RPBE+D4 run on interstitial N at the coincidence interface of Si-terminated CoSi2(111) with two sheets of graphene, 1.10 nm² per solute atom, 3:7 coincidence of surface unit cells, 10.9° in-plane rotation, strain in graphene of 0.1% and 0.1% (remark: not checked against measurements; an idealized interface, with no sites tried inside the graphene) finished: segregation energy from its most stable form, which pushes one Co off its site into an interstice, in bulk CoSi2 (negative if bound) (most stable site) = -1.79 eV